{"formula": "OH-terminated amorphous Al2O3 (7.2 OH nm⁻²)", "case": "reaction WF6 → WF5* + F* at a full inhibitor layer of bis(dimethylamino)dimethylsilane (bound by SiMe2(NMe2)2 + H* → SiC4H12N* + C2H7N; 1.8 per nm²), less one molecule per cell,, 1.11 nm² periodic slab model", "xc": "r²SCAN+rVV10", "remark": "one patch of a glass that a learned potential made; other bonds change too; the slab has a lower form", "Bader charge of the reacting Al atom at the transition state [e]": 2.61, "Bader charge of the reacting O atom at the transition state [e]": -0.99, "Bader charge of the reacting W atom at the transition state [e]": 3.35, "Bader charge of the reacting F atom at the transition state [e]": -0.87}